Computed values

compound	symmetry	case	functional	result	experiment
Ga₂Ti₂CeSb	P4mm	-	DFT-PBE	unit-cell edge length a 4.091 Å; unit-cell parameter c 7.756 Å; ρ_calc 6.358 g cm⁻³; mean NN distance 2.790 Å; d_min(Sb–first shell) 2.928 Å; largest Sb–ligand distance in the first coordination shell 3.100 Å	-
CrTi₃N₄	Pm3̄m	-	DFT-PBEsol	unit-cell edge length a 4.175 Å; ρ_calc 5.740 g cm⁻³; mean NN distance 2.088 Å	-
HgCs₂GeCl₆	Amm2	-0.75% uniaxial strain along [001]	DFT-PBEsol	unit-cell edge length a 10.48 Å; unit cell dimension b 7.497 Å; unit-cell parameter c 7.447 Å; ρ_calc 4.268 g cm⁻³; mean NN distance 2.765 Å; d_min(Cl–first shell) 2.397 Å	-
GeBi4Te7	P-3m1	-	rev-vdW-DF2	unit-cell edge length a 4.389 Å; unit-cell parameter c 23.99 Å; ρ_calc 7.476 g cm⁻³; mean NN distance 3.083 Å; d_min(Ge–first shell) 3.024 Å; largest Ge–ligand distance in the first coordination shell 3.024 Å	a = 4.352 Å (hexagonal), density = 7.638 g/cm³ (trigonal, calculated from X-ray cell)
VFeAu₂F₇	Imma	-	PBE+U	unit-cell edge length a 7.861 Å; unit cell dimension b 10.99 Å; unit-cell parameter c 7.556 Å	-
NiPt₂TiSi₄	Pm	-	DFT-PBE	unit-cell edge length a 5.510 Å; unit cell dimension b 3.510 Å; unit-cell parameter c 6.124 Å; ρ_calc 8.542 g cm⁻³; mean NN distance 2.428 Å; lattice parameter β (conventional cell) 90.82 degrees	-
PtZrS₄	P2/m	+0.75% biaxial strain in the (100) plane	r2SCAN+D3(BJ)	unit-cell edge length a 5.737 Å; unit cell dimension b 3.642 Å; unit-cell parameter c 5.963 Å; ρ_calc 5.529 g cm⁻³; mean NN distance 2.449 Å; d_min(S–first shell) 2.421 Å	-
ordered Ge₀.₇₅Si₀.₂₅	P3m1	-1.5% biaxial strain in the (0001) plane	DFT (r2SCAN)	unit-cell edge length a 3.896 Å; unit-cell parameter c 13.05 Å; ρ_calc 4.763 g cm⁻³; mean NN distance 2.396 Å; d_min(Si–first shell) 2.387 Å; largest Si–ligand distance in the first coordination shell 2.409 Å	-
CrV₄Zr₉	P6₃/mmc	-	DFT-PBE	unit-cell edge length a 8.913 Å; unit-cell parameter c 7.989 Å	-
A15 Nb₃Ge	Pm3̄n	-	DFT-PBE	unit-cell edge length a 5.160 Å; ρ_calc 8.493 g cm⁻³; mean NN distance 2.656 Å	a = 5.133 Å (A15), density = 8.47 g/cm³ (β-W type, X-ray density)
W₃NbS₇Se	Pm	+0.75% uniaxial strain along [010]	PBE+D3(BJ)	unit-cell edge length a 5.548 Å; unit cell dimension b 3.230 Å; unit-cell parameter c 12.05 Å; ρ_calc 7.286 g cm⁻³; mean NN distance 2.422 Å; d_min(S–first shell) 2.402 Å	-
SnPdAg₂	Pm	-1% biaxial strain in the (001) plane	DFT-PBE	unit-cell edge length a 5.168 Å; unit cell dimension b 4.701 Å; unit-cell parameter c 5.971 Å; ρ_calc 10.09 g cm⁻³; mean NN distance 2.879 Å; d_min(Pd–first shell) 2.854 Å	-
CdZnMg₂O₄	P4̄m2	-2% uniaxial strain along [110]	DFT-PBEsol	unit-cell edge length a 3.300 Å; unit-cell parameter c 9.421 Å; ρ_calc 4.703 g cm⁻³; mean NN distance 2.002 Å; d_min(O–first shell) 1.974 Å; largest O–ligand distance in the first coordination shell 2.188 Å	-
B82 InNi₂	-	at 4 GPa	DFT-PBE	unit-cell edge length a 4.282 Å; unit-cell parameter c 5.202 Å; ρ_calc 9.337 g cm⁻³; mean NN distance 2.515 Å; d_min(In–first shell) 2.472 Å; largest In–ligand distance in the first coordination shell 2.793 Å	InNi2 (β, B8, P63/mmc) at ambient pressure: a = 4.19, c = 5.15 Å
Ru₂PbBaO₆	P4/mmm	-	DFT-PBE	unit-cell edge length a 4.024 Å; unit-cell parameter c 7.994 Å; ρ_calc 8.245 g cm⁻³; mean NN distance 2.165 Å	-
SnGeSi₄O₁₂	C2	-1.6% biaxial strain in the (001) plane	DFT-PBEsol	unit-cell edge length a 8.738 Å; unit cell dimension b 4.825 Å; unit-cell parameter c 11.30 Å; ρ_calc 3.456 g cm⁻³; mean NN distance 1.651 Å; d_min(Ge–first shell) 1.741 Å	-